Calculated properties

Calculations on C on O's site next to N on O's site in monoclinic ZrO2 in P21/c (charge 0, spin 1/2, on the O site with 4 Zr at a mean 2.21 Å and the O site with 3 Zr at a mean 2.09 Å, about C1 symmetry, nucleus: Zr with 6 O at 2.07 to 2.31 Å and 1 C at 2.41 Å, 3.69 Å from the atom with the most spin) with r2SCAN on HSE06 geometries (remark: this charge is never the stable one; the isotropic part is numerically unsure by about 3 MHz; the isotropic part lacks core polarization; in a test radical the isotropic part was over 25% off the all-electron value) yield an isotropic hyperfine parameter a for zirconium-91 of -4.29 MHz.